First-principles data

gas-phase V(OH)2 fragmentation yielding V(OH) and OH | PBE0-D3(BJ)//ωB97X-D3(BJ) (remark: not checked against measurements) | bond strength (BDE, 0 K): 5.00 eV
amorphous Ga-Zn mixed oxide with a molar Ga-to-Zn ratio of 1:5, O atom (bonded to 1 Ga and 2 Zn; 3.74 Å from the defect) at an O vacancy holding one H (charge +1; as H on metal; the missing O was bonded to 1 Ga and 3 Zn; nearest metals Zn at 1.5 Å, Zn at 2.1 Å, Zn at 2.1 Å, Ga at 2.4 Å and Zn at 3.4 Å) | r2SCAN (remark: such values missed their lab check; a learned potential made the glass) | ¹⁷O QCC (C_Q): 5.30 MHz | electric field gradient asymmetry parameter: 0.81
surface-hydroxylated m-HfO2(-111) (2.3 OH_t and 2.3 OH_br per nm²), Si atom (in C6H15O3Si; bonded to 3 O, and to 2 O of the surface) of the adsorbed product of the step O-H* + Si(OEt)4 → O-Si(OEt)3* + EtOH, coverage 0.76 per nm² | r²SCAN on r²SCAN+rVV10 geometries (remark: the product may have lower forms) | atoms-in-molecules (AIM) charge on Si in the ground state: 3.21 e | Bader charge on Si in the core-hole state, including the charge of the hole: 3.34 e | increase in the adsorbate's Bader electron population with the core hole (an overestimate of the charge transfer): 0.42
reaction Ru(cymene)(chd)* → Ru(cyclo[C(C(CH3)2)CHCHC(CH3)CHCH])(chd)* + H* on Ru(0001) precovered with 5.7 NH per nm², 1.59 nm² cell, chd: 1,3-cyclohexadiene, cymene: p-cymene | harmonic transition-state theory on rev-vdW-DF2 (remark: this method missed its lab check on clean surfaces' barriers; the barrier may be too high, as the path starts above the reactants' lowest state; may be too fast, as any rise to the separated fragments isn't counted) | log10 of the rate constant of the forward reaction in s⁻¹ at 200 °C: 6.6 | log10 of the rate constant of the forward reaction in s⁻¹ at 300 °C: 7.6 | log10 of the rate constant of the forward reaction in s⁻¹ at 400 °C: 8.4
a Si dangling bond (backed by one Ge, one O and one Si) near the interface of HfO2/SiO2 on Si0.75Ge0.25(001) strained to Si, 0.6 Å into the Si0.75Ge0.25 from interface 1, the upper (001) face of Si0.75Ge0.25 against SiO2, total charge 0, reaction: Si-H + HF → Si-F + H2 | RPBE + transition-state theory with a kT/h prefactor (remark: one path at one site in one model; not checked against measurements) | log10(kf/s⁻¹) with zero-point energy correction at 125 °C: 6.9 | log10(kf/s⁻¹) with zero-point energy correction at 400 °C: 9.6 | log10(k_reverse [s⁻¹]) at 125 °C, incl. ZPE: -17.1 | log10(k_reverse [s⁻¹]) at 400 °C, incl. ZPE: -4.6
S substituting for Co at the coincidence interface of B20 CoSi(001) with Ta-terminated WC-type TaN(0001), one solute atom per 1.54 nm², matched at 8:21 surface cells, rotated by 0°, TaN strained by -0.5% and -1.5% | RPBE (remark: not checked against measurements; an idealized interface, with no sites tried inside the TaN; the interface was relaxed in a higher electronic state; the solute relaxes over 1 Å off that site) | minimum segregation energy over all sites, relative to a substitutional site in bulk CoSi (negative if bound): -3.06 eV
clean a-InGaZnO4 slab, C atom (in C5H5; bonded to H and 2 C; one of 4 alike) of reacted MgCp2 (split into C5H5Mg (on O and Zn) and C5H5 (on In)), coverage 0.86 per nm² | HSE06 ΔSCF on r²SCAN+rVV10 geometries (remark: not checked against measurements; one small patch, and a learned potential made the glass; other products may be lower) | carbon 1s core-electron binding energy shift (ΔCEBE) relative to the C site bonded to H, 2 C and Mg in a free magnesocene molecule: -0.57 eV
amorphous In-Ga-Zn oxide (In:Ga:Zn = 2:1:1), Ga atom (bonded to 5 O; 3.77 Å from the defect) at an O vacancy holding one H (charge +1; as H on metal; the missing O was bonded to 3 In and 1 Zn; nearest metals In at 1.9 Å, In at 2.2 Å, In at 2.3 Å, Ga at 3.5 Å and Zn at 3.5 Å) | r2SCAN (remark: such values missed their lab check; a learned potential made the glass; includes a lasting rearrangement of the glass) | ⁷¹Ga QCC (C_Q): 18.3 MHz | electric field gradient asymmetry parameter: 0.13
gas-phase DEA reaction MoOBr2 + e⁻ → MoBr2⁻ + O | PBE0-D3(BJ)//ωB97X-D3(BJ) (remark: not checked against measurements) | thermodynamic threshold (T = 0 K): 3.83 eV
electron-induced heterolytic cleavage CrH2 → CrH⁺ + H⁻ in the gas phase | B2GP-PLYP-D3(BJ)//ωB97X-D3(BJ) (remark: not checked against measurements) | thermodynamic threshold (T = 0 K): 9.04 eV
bare alpha-Al2O3 (0001), surface Al atom (bonded to 3 O, and to Ru of the adsorbate; 0.5 Å above the adsorbate-free surface's top heavy atom) beside intact adsorbed Ru(EtCp)2, coverage 0.73 per nm² | HSE06 ΔSCF on r²SCAN+rVV10 geometries (remark: its lab check passed, but had no case like this; its calibration, in a metal, may not carry over) | Al 2p3/2 XPS binding energy referred to the vacuum level of the surface before adsorption and calibrated to a single measured peak: 78.30 eV
polar Pca2_1 Hf0.5Zr0.5O2(001) slab between the (110) faces of two molybdenum electrodes shorted together, 8 cation planes thick, ordered alloy, at +2% biaxial strain, bcc Mo strained to fit the film, abrupt single-domain model, polarization counted from cubic fluorite | RPBE on r²SCAN+rVV10 geometries (remark: not checked against measurements) | electric field across the film thickness (negative when opposing the polarisation): -0.5 MV/cm
gas-phase reaction Te(SH)2 → Te(SH) + SH | a collision-limit estimate on CCSD(T)//PBE0-D3(BJ) (remark: not checked against measurements) | upper-limit estimate of log10(k∞ / s⁻¹) at T = 200 °C: -6.0 | upper-limit estimate of log10(k∞ / s⁻¹) at T = 300 °C: -1.9 | upper-limit estimate of log10(k∞ / s⁻¹) at T = 400 °C: 0.9
a-In–Ga–Zn–O with cation ratio In:Ga:Zn = 1:3:2, In atom (bonded to 5 O at 2.04 to 2.54 Å), defect-free, quenched sample 4 | r2SCAN (remark: such values missed their lab check, which had only other elements; a learned potential made the glass) | quadrupole coupling constant C_Q of ¹¹⁵In: -214 MHz | electric field gradient asymmetry parameter: 0.81
gas-phase dissociative ionization e⁻ + c-C4H6F2 → C4H6F (SMILES F[C]1CCC1) + F⁺ + 2 e⁻, parent molecule: 1,1-difluorocyclobutane | PBE0-D3(BJ)//ωB97X-D3(BJ) | thermodynamic threshold (T = 0 K): 22.50 eV
periodic stack of TiO2 and ZrO2 (001) layers sharing one rutile lattice, 1 and 3 cation planes in turn, stress-free, space group Cmmm, the ideal rutile cell's axes a ≤ b, single domain at 0 K and fixed strain | PBEsol (remark: the same calculation in r2SCAN+rVV10 missed its lab check; undoped rutile TiO2 comes out much too soft) | lowest principal static k-value: 69.2 | intermediate principal static dielectric constant: 71.9 | largest eigenvalue of the static dielectric tensor: 91.2
the reaction SiBr3N(CH3)2* → N(CH3)2* + SiBr3* on Si-terminated hexagonal MoSi2(10-11) | RPBE//rev-vdW-DF2 (remark: a lower path, on which other bonds change too, may exist) | saddle-point energy with respect to the gaseous reactant: 2.02 eV
Si (silicon), complex formed by F in an interstitial position and a substitutional Au impurity, charge 0, spin 1, about Cs symmetry, nucleus: F with 1 Si at 1.62 Å, part of the defect, 3.01 Å from the atom with the most spin | DD-PBE0 on HSE06 geometries (remark: the ground state is unsure) | Fermi contact hyperfine constant for ¹⁹F: -4.82 MHz | ¹⁹F axial hyperfine parameter (A∥ − a_iso)/2: -1.29 MHz | local spin population from Voronoi analysis: 0.023 electrons
substrate-free Hf0.5Zr0.5O2 film 8 cation layers thick, cut parallel to the (-101) plane of the monoclinic P21/c crystal, Hf and Zr in alternate planes, at +3% biaxial strain, bare | r²SCAN+rVV10 (remark: not checked against measurements) | d_1,2 (cation layers numbered from the surface, mean of both surfaces): 1.669 Å | d_2,3 (cation layers numbered from the surface, mean of both surfaces): 1.796 Å | d_3,4 (cation layers numbered from the surface, mean of both surfaces): 1.944 Å | d_4,5 (cation layers numbered from the surface, mean of both surfaces): 1.810 Å
gas-phase reaction Ru(chd)(CO)2 + SiH(OSiH3)3 → RuH(Si(OSiH3)3)(chd)(CO)2, second reactant: a molecular model of a hydride; surface modeled: silica; chd: 1,3-cyclohexadiene | ωB97X-D3(BJ) (remark: the bond is only partly broken in the product) | d(H–Si) of the broken bond in the product: 1.89 Å | residual H···Si Mayer bond order in the product after cleavage of that bond: 0.33 | distance between the newly bonded Ru and H atoms in the product: 1.64 Å | Mayer's bond order for the new ruthenium-hydrogen bond in the reaction product: 0.57 | distance between the newly bonded Ru and Si atoms in the product: 2.36 Å | Mayer's bond order for the new ruthenium-silicon bond in the reaction product: 0.73
2H-WSe2 (P63/mmc) with P on 1.56% of the Se sites (5.0×10²⁰ cm⁻³), bulk layered crystal, periodic array of neutral dopants, at the undoped r2SCAN+rVV10 lattice, no spin-orbit coupling | TASK on r²SCAN+rVV10 geometries (remark: not checked against measurements) | host-core-aligned shift of the valence band maximum (VBM) with doping: 0.094 eV | spectral weight retained by the valence band edge: 92 % | P-projected weight of the valence-band edge: 3.7 % | change in CBM energy due to doping, with the host atom cores as reference: 0.023 eV | unfolded weight at the conduction band edge Ec: 98 % | percentage contribution of phosphorus to the conduction band minimum (CBM): 0.2 %
Si2N2O in non-crystalline form, one Kr atom, at one cell's bottleneck, in a ring of 6 Si, 5 N and 1 O atoms, centred 1.81 Å from the nearest atom of the undisturbed glass, closest contact Kr to N 2.46 Å | PBE0-D3(BJ) on r²SCAN+rVV10 geometries (remark: not checked against measurements; a learned potential made the glass) | overall permeation barrier along the optimal minimum-energy path (MEP) through the glass, referenced to the isolated gas species: 5.72 eV | diffusion energy barrier ΔE_diff (top of the easiest pathway through the glass, with the lowest-energy site as zero): 4.45 eV
gaseous TaF3⁺, doublet, cation of: tantalum trifluoride | ωB97X-D3(BJ) | Hirshfeld charge q(Ta): 1.33 e | Hirshfeld charge q(F) per atom: -0.11 e | Ta Hirshfeld spin population: 0.98 | Hirshfeld spin population on each F atom: 0.01
overlayer of (CH3)3CN on Si-terminated Mo3Si(110), 2.03 nm² cell | rev-vdW-DF2 (remark: not checked against measurements) | integral formation energy per adsorbate at 3.4 nm⁻² coverage, vs. CH4(g), NH3(g) and H2(g): 2.16 eV | integral formation energy per adsorbate at 3.9 nm⁻² coverage, vs. CH4(g), NH3(g) and H2(g): 2.41 eV